{"compound": "amorphous SiO2 with 4.1 OH per nm²", "system": "reaction O-H* + Hf(MeCp)2Me(OMe) → O-Hf(MeCp)2Me* + MeOH (Hf(MeCp)2Me(OMe) = methoxo(methyl)bis(methylcyclopentadienyl)hafnium) at a full inhibitor layer of butylphosphonic acid (bound by BuPO3H2 + OH* → PC4H10O3* + H2O; 3.4 per nm²), 1.45 nm² cell, gas at 10 Pa", "method": "transition-state theory on ωB97M-V//r²SCAN+rVV10", "remark": "not checked against measurements; a higher saddle may lie on the way; a spectator ligand has slipped on or left its metal; an unconfirmed saddle; one patch of a glass that a learned potential made; the slab has a lower form; with estimated vibrations", "log10 of the rate constant of the reaction from the adsorbed state in s⁻¹ (250 °C)": -20.0}